Computed values

hydroxylated (101) face of α-cristobalite SiO₂ with 4.9 OH nm⁻² present as single silanols, band of the Si-O stretch of OH bonded to Hf and Si (one mode per cell) at the reacting site before the step O-HfI3* + H2S → O-HfI2(SH)* + HI (earlier: HfI4 binds at O-H and loses I as HI), cell area 1.6 nm² | PBEsol (remark: not checked against measurements; less sure, as it couples to atoms that were held; rough, from few k-points) | infrared intensity (per cell, summed over both in-plane directions): 290 km/mol